Computed values

PBEsol gives InNi4Zr (F-43m) a ρ of 9.19 g/cm³, an energy above the convex hull of competing phases of -18 meV/atom and a total density of states (TDOS) at E_F of 0.92 per eV per atom.

r2SCAN gives breyite (calcium metasilicate) (P-1) an E_b (hydrogenic donor) of 146.2 meV, a donor Bohr radius of 6.1 Å and an ε_static (point-charge screening) of 8.6.